Simulation summary

Task: estimate the DFT (r2SCAN) result for a neutral H$_{i}$ center in AuAg$_{14}$Zn (space group Amm2, No. 38) (32-atom cell).
Answer: average DOS within approximately ±0.4 eV of the Fermi level 0.242 states/eV per atom

Q: What does hybrid DFT (HSE06) give for a Ge$_{Al}$ center (5-fold site) in Y$_{3}$Ag$_{3}$Al$_{8}$ (space group C2/m, No. 12) (1 in 16)?
A: The average DOS within approximately ±0.4 eV of the Fermi level is 0.320 states/eV per atom.

Q: What does PBEsol+D3(BJ) give for In$_{3}$S$_{4}$ (space group I4$_{1}$/amd, No. 141)?
A: The average DOS within approximately ±0.4 eV of the Fermi level is 0.334 states/eV per atom.

Q: What does DFT-PBEsol give for a Ga$_{Al}$ center (site 3 of 4) in Ti$_{3}$Al$_{7}$ (space group P$\bar{1}$, No. 2) (1 in 21)?
A: The average DOS within approximately ±0.4 eV of the Fermi level is 0.470 states/eV per atom.